Simulation summary

With DFT-HSE06, we obtain for the (1 0 0) surface of InGa₄As₄Sb in No. 44 (6.2 Å thick layer) an average nearest-neighbor distance ⟨dNN⟩ of 2.503 angstrom, a vertical distance between the film's topmost and bottommost nuclei of 4.834 angstrom and a smallest interatomic separation of 2.453 angstrom.
Calculations on the (100) surface of MoCoNi2Si5 in I-4m2 (5.6 Å film) with DFT-r2SCAN yield an average nearest-neighbor distance ⟨dNN⟩ of 2.280 angstrom, a vertical distance between the film's topmost and bottommost nuclei of 4.065 angstrom and a smallest interatomic separation of 2.211 angstrom.